Calculated properties

Task: estimate the DFT (PBEsol) result for Al2 Ni1 (space group Fm$\bar{3}$m).
Answer: bulk elastic modulus 121 GPa